Simulation summary

Hf-Ti-Al compound HfTi₂Al₄ (#139); DFT-PBEsol; enthalpy of formation -0.39 eV atom⁻¹